First-principles data

formula & space group & system & functional & result \\
\hline
Sb$_{2}$SiY$_{4}$ & I$\bar{4}$2d & substitutional lutetium impurity at the yttrium site (LuY), substitution level 1/16 & r2SCAN meta-GGA & density of electronic states g(E) within roughly 0.4 eV on either side of the Fermi level 0.765 states/eV per atom \\
AuCrTe2 & R-3m & (11-20) surface, 7.9 Å film & r2SCAN meta-GGA & calculated energy band gap 0.0 eV \\